Task: estimate the HSE06 (partly with r²SCAN force constants) + T-matrix and Boltzmann transport result for As substituting for Zn in zinc-blende ZnSe (charge +1, no free-carrier scattering) (remark: the same calculation in r2SCAN missed its lab check on dopants that give free carriers; the defect's scattering is probably a little low; from a small supercell, whose images affect the defect strongly).
Answer: lattice thermal conductivity at 300 K for a defect concentration of 1 × 10¹⁷ cm⁻³ 17.5 W/m·K, phonon thermal conductivity at 300 K and a defect density of 1 × 10¹⁸ cm⁻³ 17.3 W/m·K, lattice thermal conductivity at 300 K for a defect concentration of 1 × 10¹⁹ cm⁻³ 15.5 W/m·K, κ_L at 300 K with 1 × 10²⁰ defects/cm³ 9.95 W/m·K and κ_L at 300 K with 1 × 10²¹ defects/cm³ 4.05 W/m·K

Q: What does ωB97M-V/SMD//B3LYP-D4 give for the second intermediate of Ta-O bond cleavage by F⁻ in water, computed on the TaO(OH)₂-OTaO(OH)₂ cluster model of Ta₂O₅ (4 further explicit waters, etchant at 1 mol/L, a path on which the metal first binds the new group; at this point: with the bond whole and a new group other than water on the metal)?
A: The Ta(central)–O(leaving) Wiberg index is 0.44, the partial charge on the central Ta from IAO population analysis is 2.03 e, the IAO charge on the leaving O is -0.82 e and the new-bond Ta–F Wiberg index is 0.57.

Task: estimate the r²SCAN result for a Zn atom (bonded to 4 O; to 5 O without the defect; 2.52 Å from the defect) at interstitial H (charge -1; as a hydroxyl; nearest metals Zn at 2.0 Å, Zn at 2.3 Å, Zn at 2.5 Å, Zn at 2.5 Å and Zn at 2.8 Å) in indium zinc oxide (amorphous, 1 In per 5 Zn) (remark: not checked against measurements; a learned potential made the glass; it may ionize in a larger cell; metals trap two of the electrons, and in HSE06 such forms are almost never as stable as charge +1; without the cell's charged background, about 0.2 eV higher per unit of positive charge; with the core hole its sign may differ).
Answer: Zn 1s binding energy shift in the initial-state approximation, relative to the Zn mean in the pristine film 0.14 eV and ΔE_B(Zn 1s, initial state) with respect to the same site in the defect-free cell -0.14 eV

Task: estimate the rev-vdW-DF2 result for a PtSSe/PtS₂ van der Waals bilayer midway between AbC AbC and AbC BcA stacking, upper PtSSe layer with S facing PtS₂, Se facing vacuum and Pt in between (sites lettered from the bottom, anions in capitals, strained to a common lattice) (remark: not checked against measurements).
Answer: potential step (top vacuum minus bottom vacuum) 690.3 mV